First-principles data

vdW-DF3-opt1 predicts that Cu2HgGeSeTe3 (Cm) (remark: doubtful: it includes the strain energy of another functional's geometry) has a formation energy of -0.1 eV atom⁻¹.
hybrid DFT (HSE06) predicts that Au1 Pb2 Pt1 (P$\bar{3}$m1, trigonal) has a formation energy of -0.2 eV atom⁻¹.
DFT (LDA) gives Al3 In1 N4 (R3m, rhombohedral) (remark: doubtful: it includes the strain energy of another functional's geometry) a formation energy of -1.2 eV atom⁻¹.
MS-PBEl predicts that Ba2SrCaP2O (Cmcm) has a formation energy of -1.7 eV atom⁻¹.